Computed values

When Ge2As3P (Cm) (temperature: 900, bands: hse06, carriers: holes, doping: 19) is calculated with phonons at Γ and the response to a field (r²SCAN+rVV10), the static dielectric constant εs (AMSET input) is 13.0 and the effective polar phonon frequency in energy units is 26 meV.

We ran phonons at Γ and the response to a field (r²SCAN+rVV10) on CuAsTe₂ (Pnma) (temperature: 600, bands: hse06, carriers: holes, doping: 19) and found that its static dielectric constant εs (AMSET input) is 42.7 and its effective polar phonon frequency in energy units is 14 meV.

We ran phonons at Γ and the response to a field (r²SCAN) on SrThN₂ (R-3m) (temperature: 600, bands: hse06, carriers: holes, doping: 19) and found that its static dielectric constant εs (AMSET input) is 58.0 and its effective polar phonon frequency in energy units is 63 meV.

When Cu₂SiTe₃ (Cc) (temperature: 600, bands: hse06, carriers: electrons, doping: 19) is calculated with phonons at Γ and the response to a field (r²SCAN), the static dielectric constant εs (AMSET input) is 15.9 and the effective polar phonon frequency in energy units is 27 meV.